DFT results

a free-standing (-101) film of 8 cation layers cut from monoclinic (P21/c) ZrO2 (at -3% biaxial strain, bare) was studied in r²SCAN+rVV10 (remark: this method missed its lab check), where its expansion (+) or contraction (−) of the 1–2 cation layer spacing relative to bulk (numbering starts at the outermost layer, both faces averaged) equals -7.3 %, its expansion (+) or contraction (−) of the 2–3 cation layer spacing relative to bulk (numbering starts at the outermost layer, both faces averaged) equals 1.0 %, its expansion (+) or contraction (−) of the 3–4 cation layer spacing relative to bulk (numbering starts at the outermost layer, both faces averaged) equals 1.0 % and its expansion (+) or contraction (−) of the 4–5 cation layer spacing relative to bulk (numbering starts at the outermost layer, both faces averaged) equals -0.7 %.
an unsupported (100) nanosheet comprising 6 cationic layers of m-HfO₂ (P21/c) (27 Å² surface cell, 1 H₂O added to each of the top and bottom faces) was studied in r²SCAN+rVV10 (remark: not checked against measurements), where its expansion (+) or contraction (−) of the 1–2 cation layer spacing relative to bulk (numbering starts at the outermost layer, both faces averaged) equals 0.1 %, its expansion (+) or contraction (−) of the 2–3 cation layer spacing relative to bulk (numbering starts at the outermost layer, both faces averaged) equals 0.0 % and its expansion (+) or contraction (−) of the 3–4 cation layer spacing relative to bulk (numbering starts at the outermost layer, both faces averaged) equals -0.2 %.
Within r²SCAN+rVV10, a free-standing (112) film of 12 cation layers cut from tetragonal (P42/nmc) Hf0.5Zr0.5O2 (indexed on a 3.6 × 3.6 × 5.2 Å cell, Hf and Zr in alternate planes, bare) (remark: this method missed its lab check; it may have no barrier to the lower form; only metastable) is found to have an expansion (+) or contraction (−) of the 1–2 cation layer spacing relative to bulk (numbering starts at the outermost layer, both faces averaged) of -17.2 %, an expansion (+) or contraction (−) of the 2–3 cation layer spacing relative to bulk (numbering starts at the outermost layer, both faces averaged) of 12.8 %, an expansion (+) or contraction (−) of the 3–4 cation layer spacing relative to bulk (numbering starts at the outermost layer, both faces averaged) of -2.5 %, an expansion (+) or contraction (−) of the 4–5 cation layer spacing relative to bulk (numbering starts at the outermost layer, both faces averaged) of 1.1 %, an expansion (+) or contraction (−) of the 5–6 cation layer spacing relative to bulk (numbering starts at the outermost layer, both faces averaged) of 0.2 % and an expansion (+) or contraction (−) of the 6–7 cation layer spacing relative to bulk (numbering starts at the outermost layer, both faces averaged) of -0.1 %.
a wurtzite AlN (0001) slab model (space group P63mc, 3 cation layers, no substrate) (2×2 cell, with 1 × (N³⁻ added on the positive face and N³⁻ taken off on the negative face) per 33 Å² cell) was studied in r²SCAN+rVV10 (remark: not checked against measurements), where its percent change in the distance between cation planes 1 and 2 with respect to the bulk (counting from the positively polarized surface) equals -0.5 % and its percent change in the distance between cation planes 2 and 3 with respect to the bulk (counting from the positively polarized surface) equals -1.4 %.